Computed values

We ran PBEsol on the BaReF6 (11-20) surface (#166) (7.5 Å film) and found that its ionisation energy is 5.52 eV.
We ran r2SCAN on substitutional In on the Sn site in Ag2HgSnSe2Te2 (#42) (1 in 4) and found that its DOS near EF (about ±0.4 eV) is 0.238 states/eV per atom.
When the Sc2Ga3AlN6 (100) surface (#12) (4.5 Å film) is calculated with HSE06, the surface energy is 2.48 J/m².
We ran PBEsol+DMFT on the (100) surface of TiWO3 (C2/m) (5.2 Å film) and found that its long-time d-shell moment in the paramagnet (maximum over sites) is 0.079 μ_B, its largest unscreened (instantaneous) d-shell local moment is 1.209 μ_B and its ratio of the quasiparticle effective mass to the band mass is 1.057.
We ran PBEsol on Mo3ScCo8 (#1) (close pair) (remark: doubtful: the cells may be in different spin or electronic states, so their differences needn't come from the stated change) and found that its binding energy Eb of the defect pair (negative for attraction) is 0.028 eV.
When SnNi2Se3 (P-3m1) is calculated with HSE06, the DOS near EF (about ±0.4 eV) is 0.440 states/eV per atom.
We ran r2SCAN on the Ba2MgAu (11-20) surface (#160) (4.7 Å film) (remark: doubtful) and found that its DOS near EF (about ±0.2 eV) is 0.857 states/eV per atom.
We ran r2SCAN on Ti4Fe2PdPtSb4 (#82) and found that its formation enthalpy is -0.65 eV/atom.
When substitutional W on the vanadium site in NbVP (#157) (1 in 9) is calculated with PBEsol, the substitutional energy is 1.01 eV.
When Pd6Sn2P (P31m) is calculated with optPBE-vdW, the DOS near EF (about ±0.4 eV) is 0.284 states/eV per atom.
We ran r2SCAN on substitutional Si on the As site in chalcopyrite CdGeAs2 (1 in 16) and found that its a-axis length is 5.968 angstrom, its c is 11.31 angstrom, its average bond length at the dopant site (4 nearest neighbors) is 2.483 angstrom and its ΔV/V (per-atom volumes) is -0.267 %.
We ran HISS on the MgGaNO (100) surface (#29) (14.0 Å film) and found that its calculated VBM–CBM gap is 3.58 eV.
We ran LDA on the TaWO4 (100) surface (#31) (5.5 Å film) and found that its electron affinity (EA) is 4.24 eV.
We ran PBEsol on the SrCo2Ga2 (100) surface (#139) (6.2 Å film) and found that its DOS near EF (about ±0.2 eV) is 1.251 states/eV per atom and its maximum atom-resolved spin moment is 1.054 μ_B.
When the (100) surface of YZnRhGe2 (I-4m2) (8.0 Å film) is calculated with AM05 (remark: doubtful: it includes the strain energy of another functional's geometry), the surface energy is 1.55 J/m².
When CoN (#216) is calculated with r2SCAN, the atomic volume is 9.4 Å³/atom.
When the Pb2CdSSe2 (010) surface (#44) (8.9 Å film) is calculated with HSE06, the calculated VBM–CBM gap is 1.40 eV.
When a neutral P-on-Ga antisite in GaAlPSb (#115) (32-atom cell) is calculated with PBEsol (remark: doubtful), the net spin magnetization integrated over the cell is 0.215 μ_B and the maximum atom-resolved spin moment is 0.029 μ_B.
When substitutional Cs on the K site in Fr2KAlCl6 (#225) (1 in 4) is calculated with PET-MAD-S 1.6 (machine-learned potential), the substitutional energy is 0.53 eV.
When Ni substituting for Pt in Ra2ScPtO6 (Fm-3m) (1 in 4) is calculated with r2SCAN (remark: doubtful), the net spin magnetization integrated over the cell is 3.998 μ_B and the maximum atom-resolved spin moment is 0.400 μ_B.
We ran r2SCAN on Ge7S3Se2Te2 (P1) and found that its calculated largest energy gap near the Fermi level is 0.464 eV and its calculated energy gap between occupied and unoccupied states is 0.464 eV.
When substitutional Hf on the Sc site in ScAu2AgGa2 (#164) (1 in 6) is calculated with PBEsol, the substitutional energy is 0.84 eV.
We ran HSE06 on Cu4ZnCdGe2S2Se6 (#8) and found that its mean nearest-neighbour (NN) distance of cadmium for a coordination number of 4 is 2.616 angstrom and its mean nearest-neighbour (NN) distance of zinc for a coordination number of 4 is 2.490 angstrom.
We ran r2SCAN on neutral interstitial Rh in BaRhO6I (#149) (27-atom cell) and found that its net spin magnetization integrated over the cell is 1 μ_B and its maximum atom-resolved spin moment is 0.474 μ_B.
When the BiF3 (001) surface (#63) (10.9 Å film) is calculated with PBEsol, the surface energy is 0.34 J/m².
We ran r2SCAN on the (001) surface of Rb2CoO3 (Cmce) (13.0 Å film) (remark: not the ground state) and found that its maximum atom-resolved spin moment is 2.895 μ_B.
We ran LDA on the ordered YTe0.5S0.5 (11-20) surface (#194) (6.0 Å film) and found that its DOS near EF (about ±0.2 eV) is 0.542 states/eV per atom.
We ran r2SCAN+rVV10 on Au substituting for Ir in HfIrAl2 (Cmcm) (1 in 8) (remark: doubtful: it includes the strain energy of another functional's geometry) and found that its substitutional energy is 0.80 eV.
When the InGa4P4Sb (100) surface (#44) (4.0 Å film) is calculated with HSE06, the surface energy is 0.51 J/m².
When a free-standing 2D crystal of Sr2ZnO2I2 (#139) (1 layer) is calculated with r2SCAN+D4 (remark: doubtful: it includes the strain energy of another functional's geometry), the formation enthalpy is -2.27 eV/atom.
We ran r2SCAN+D3(BJ) on BiSb3S2Se2Te2 (#8) and found that its alloy formation enthalpy from the C2/m parent compounds Sb2SSeTe and Bi2SSeTe is -2.112 meV/atom.
When GaNbO4 (#12) is calculated with PBEsol (remark: doubtful), the hole effective mass (harmonic mean over directions) is 2.386 mₑ.